Calculations on CeLa2N12W3Zr2 (space group I41/acd) with a learned potential, quasi-harmonic to first order, on a structure that the potential relaxed and DFT didn't yield a thermal expansion along c at 300 K by a learned potential of 5.7 10⁻⁶/K.